Kr (Fm-3m)
functional: HSE03
calculated smallest direct gap: 8.367 eV
experimental value: Kr (solid, Fm-3m): band gap 11.7 eV (from Wannier series limit, n=2 and 3 lines, optical exciton series)

TiPdSi2 (P4/mmm), -1% biaxial strain in the (001) plane
functional: PBEsol
V/N: 13.7 Å³ per atom